One Ne atom in a-ZrSiO4 (at one cell's lowest site, centred 2.81 Å from the nearest atom of the undisturbed glass, closest contact Ne to O 2.83 Å) was studied in PBE0-D3(BJ) on r2SCAN+rVV10 geometries (remark: not checked against measurements; a learned potential made the glass), where its E(host + dissolved gas) − E(host) − E(free gas) equals -0.07 eV.

Within DFT (r2SCAN), an excess Rh atom in non-crystalline GeSe (charge +3, Fermi level at mid-gap, mean over cells' lowest sites) (remark: not checked against measurements; a learned potential made the glass) is found to have an insertion energy relative to bulk Rh of -0.13 eV and a solution energy relative to a free Rh atom of -5.53 eV.

Palladium at the silicon position in RuSi in #221 was studied in DFT (r2SCAN) (remark: not checked against measurements; may not be converged with the cell's size), where its heat of solution of palladium (references: bulk Pd and bulk Si) equals 1.70 eV.

Iron at the silicon position in Pd2Si in #189 (the lowest of the inequivalent sites, rich limits set by the pure elements or spontaneous vacancies, ignoring other compounds) was studied in RPBE on r2SCAN geometries (remark: not checked against measurements), where its solution energy of Fe under Pd-rich conditions, relative to bulk Fe equals -0.05 eV and its solution energy of Fe under Si-rich conditions, relative to bulk Fe equals 1.93 eV.

Within PBEsol on rescaled r2SCAN geometries, Cl bound to the Ru vacancy in RuO2 in #136 (Cl next to 1 O, including the vacancy's formation, Cl taken from HCl with release of H2, removed Ru referred to the pure element) (remark: not checked against measurements; run without spin, though r2SCAN would give the crystal moments) is found to have a solution energy E_sol excluding zero-point energy of 5.75 eV and an energy of solution corrected for zero-point vibrations using r2SCAN frequencies of 5.75 eV.

Within r2SCAN+rVV10 on rescaled r2SCAN geometries, B bound to the Sc vacancy in ScAl in #221 (B next to 4 Al and 3 Sc, including the vacancy's formation, B taken from α-rhombohedral B, removed Sc referred to the pure element) (remark: not checked against measurements; a site further from the vacancy may bind it more) is found to have a solution energy E_sol excluding zero-point energy of 2.71 eV.

La on Ni's site in Ni3Si in Pm-3m (rich limits set by the pure elements or spontaneous vacancies, ignoring other compounds) was studied in optB86b-vdW on r2SCAN geometries (remark: not checked against measurements), where its solution energy of La under Ni-rich conditions, relative to bulk La equals 3.68 eV and its solution energy of La under Si-rich conditions, relative to bulk La equals 3.08 eV.

Within RPBE on r2SCAN geometries, Na on Ti's site in TiC in Fm-3m (rich limits set by the pure elements or spontaneous vacancies, ignoring other compounds) (remark: not checked against measurements) is found to have a solution energy of Na under Ti-rich conditions, relative to bulk Na of 6.36 eV and a solution energy of Na under C-rich conditions, relative to bulk Na of 5.86 eV.